First-principles data

[PBEsol] Sc3Te4 (No. 65), neutral vacant tellurium site (4-fold site), supercell of 28 atoms: density of states within about 0.4 eV of the Fermi level = 0.546 states/eV per atom
[HSE06] Cs2LiIrBr6 (No. 164): volume = 33 Å³/atom
[PBEsol] ThCr2Si2-type LaCo2P2, cobalt-site nickel, doped with 10% nickel (remark: doubtful: the average over energy may be far from the value at the Fermi level itself, and can even change the other way): spin polarisation near the Fermi level = 10.60 %
[OFR2] Ta2PdS6 (No. 12), sulfur-site bromine (site 2 of 3), on 1 of 18 sublattice sites: density of states within about 0.4 eV of the Fermi level = 0.165 states/eV per atom
[r2SCAN+D3(BJ)-ATM] Rb2AuBi (No. 63): formation energy = -0.5 eV/atom
[r²SCAN] SrCaB4C4 (I422): formation energy = -0.4 eV/atom
[r2SCAN+rVV10] (110) SnCoGe surface (No. 216), 10.4 Å thick film: surface energy = 1.3 J/m2
[r²SCAN] ScNiF5 (No. 15), neutral nickel on the scandium site, supercell of 28 atoms (remark: not the ground state): mean outward shift of the defect site's first shell of neighbours = 0.043 Å, largest shift of a host atom = 0.181 Å
[r²SCAN] (100) Ag2HgSI2 surface (No. 36), 13.6 Å thick film: surface energy = 0.2 J/m2
[r²SCAN] PdPt3Se8 (No. 148): formation energy = -0.2 eV/atom
[AM05] (100) La2Sc2BiSb surface (No. 107), 6.8 Å thick film: density of states within about 0.2 eV of the Fermi level = 1.499 states/eV per atom
[PBEsol] Fe10Co12AlIn (C2/m): magnetic moment = 1.9 μB/atom
[MACE-MPA-0 (machine-learned potential)] ordered Ga6Te0.5Se2.5S2 (No. 10): transverse speed of sound in a polycrystal = 1.720 km/s, elastic Debye temperature = 206.3 K
[r2SCAN+D3(BJ)] HfSn3S5Se3 (Pm), Bi substituting for Sn (site 2 of 3), 1 in 9: lattice constant a = 8.845 Å, lattice constant b = 3.729 Å, lattice constant c = 8.910 Å, mean distance from the doped site to its 6 nearest neighbours = 2.751 Å, change in volume per atom = 0.563 %
[TASK] ZrNiSi (Imm2): density of states within about 0.4 eV of the Fermi level = 0.506 states/eV per atom
[PBEsol] Bi2Fe4SO8 (Pm), middle pair (remark: not the ground state; doubtful: the moment doesn't fit the electron count, so bands are partly filled on this k-mesh): density of states within about 0.4 eV of the Fermi level = 0.640 states/eV per atom, spin polarisation near the Fermi level = -51.36 %, net spin moment of the cell = 21.23 μB, largest spin moment on one atom = 3.332 μB